DFT results

r²SCAN gives a NiAs-type nickel(II) telluride(112̄0) slab (P6₃/mmc) (thickness t = 6.0 Å) an electronic DOS in a window of about ±0.4 eV centered on the Fermi energy of 0.763 states/eV per atom.
optB88-vdW predicts that Cs₄Bi₃Cl₃ (Cm) (remark: doubtful) has an electronic DOS in a window of about ±0.4 eV centered on the Fermi energy of 0.554 states/eV per atom.
PBEsol predicts that a neutral sulfur-site vacancy in O1-lithium titanium disulfide (36-atom simulation cell) has an electronic DOS in a window of about ±0.4 eV centered on the Fermi energy of 0.461 states/eV per atom.
PBE gives a mercury substitutional on gallium in Pt₆GaBi (P4/mmm) (site fraction 1/4) an electronic DOS in a window of about ±0.4 eV centered on the Fermi energy of 0.518 states/eV per atom.
WC predicts that rock-salt ZrN (Fm-3m) has an electronic DOS in a window of about ±0.4 eV centered on the Fermi energy of 0.337 states/eV per atom.
rev-vdW-DF2 predicts that a neutral tellurium-on-selenium antisite (next to 3 Mo) in MoTiSe₂Te₂ (P3m1) (24-atom simulation cell) has an electronic DOS in a window of about ±0.4 eV centered on the Fermi energy of 0.465 states/eV per atom.
r²SCAN predicts that FeNi4 (C2/m) has an electronic DOS in a window of about ±0.4 eV centered on the Fermi energy of 0.948 states/eV per atom, a spin polarization P close to the Fermi level of -69.90 % and a maximum atom-resolved spin moment of 3.134 Bohr magnetons.
WC gives neutral nitrogen at an interstitial site in titanium aluminide (P6̄m2) (36-atom simulation cell) an electronic DOS in a window of about ±0.4 eV centered on the Fermi energy of 0.986 states/eV per atom.
PBEsol gives Zr₂CN (R3̄m) an electronic DOS in a window of about ±0.4 eV centered on the Fermi energy of 0.250 states/eV per atom.
PBEsol predicts that Ni₆BSi₂ (P6̄2m) has an electronic DOS in a window of about ±0.4 eV centered on the Fermi energy of 0.457 states/eV per atom.
optB88-vdW predicts that Nb₂MoSi₆ (C222) has an electronic DOS in a window of about ±0.4 eV centered on the Fermi energy of 0.317 states/eV per atom.
vdW-DF-cx predicts that RuIrBr6 (P-31m) has an electronic DOS in a window of about ±0.4 eV centered on the Fermi energy of 0.404 states/eV per atom.
PBEsol predicts that the (100) surface of IrPdSi2 (Pmn21) (3.5 Å film) has an electronic DOS in a window of about ±0.4 eV centered on the Fermi energy of 0.596 states/eV per atom.
PBEsol gives P substituting for O (next to 2 Ti) in Y3TiO6 (P-62m) (16.7% P) an electronic DOS in a window of about ±0.4 eV centered on the Fermi energy of 0.009 states/eV per atom, a total magnetic moment per cell of 0.000 Bohr magnetons and a maximum atom-resolved spin moment of 0.000 Bohr magnetons.
GFN1-xTB (tight binding) gives a neutral selenium-site vacancy (site 4 of 4) in ordered Ta₀.₅Nb₀.₅WSe₄ (P6̄m2) (36-atom simulation cell) an electronic DOS in a window of about ±0.4 eV centered on the Fermi energy of 0.517 states/eV per atom.
optB88-vdW predicts that a neutral Zr-on-Sr antisite in BaSrZrNbO6 (F-43m) (40-atom cell) has an electronic DOS in a window of about ±0.4 eV centered on the Fermi energy of 0.346 states/eV per atom.
PBEsol gives an iron substitutional on nickel (next to 8 Zn) in Ni₅Zn₂Al₃ (P4/mmm) (20% Fe-doped) an electronic DOS in a window of about ±0.4 eV centered on the Fermi energy of 0.560 states/eV per atom, a spin polarization P close to the Fermi level of -16.78 %, a total magnetic moment per cell of 2.325 Bohr magnetons and a maximum atom-resolved spin moment of 2.507 Bohr magnetons.
rSCAN predicts that a zinc substitutional on platinum (next to 3 Ge, 3 Ni, 3 Pt and 1 Si) in Pt₃Ni₅Ge₂Si₂ (P3m1) (11.1% Zn-doped) has an electronic DOS in a window of about ±0.4 eV centered on the Fermi energy of 0.332 states/eV per atom.
rev-vdW-DF2 predicts that neutral carbon at an interstitial site in IrPtSi₂ (P2₁/m) (32-atom simulation cell) has an electronic DOS in a window of about ±0.4 eV centered on the Fermi energy of 0.195 states/eV per atom.
PBEsol gives a boron substitutional on nitrogen (next to 6 W) in ordered W₀.₇₅Mo₀.₂₅N (Cm) (site fraction 1/12) an electronic DOS in a window of about ±0.4 eV centered on the Fermi energy of 0.485 states/eV per atom.
PBE predicts that a HfAuGa(112̄0) slab (P6̄m2) (thickness t = 8.9 Å) has an electronic DOS in a window of about ±0.4 eV centered on the Fermi energy of 0.765 states/eV per atom.
WC predicts that W₂AuAl₅ (P4/mmm) has an electronic DOS in a window of about ±0.4 eV centered on the Fermi energy of 0.304 states/eV per atom.
PBEsol gives a gallium substitutional on aluminum in B2 nickel monoaluminide (6.25% Ga-doped) an electronic DOS in a window of about ±0.4 eV centered on the Fermi energy of 0.429 states/eV per atom.
rev-vdW-DF2 predicts that an arsenic substitutional on carbon (site 1 of 3) in Ti₆C₅N (C2/m) (site fraction 1/15) has an electronic DOS in a window of about ±0.4 eV centered on the Fermi energy of 0.231 states/eV per atom.